DFT results

Hf₂N₂Se [No. 194] was studied in HSE, where its calculated band gap equals 1.43 eV. ordered Mg₀.₅Zn₀.₅O [No. 186] (P = 3 GPa) was studied in HSE, where its calculated band gap equals 3.37 eV. In experiments on Mg0.5Zn0.5O (alloy), the band gap is 4.5 eV (film, metastable solid solution).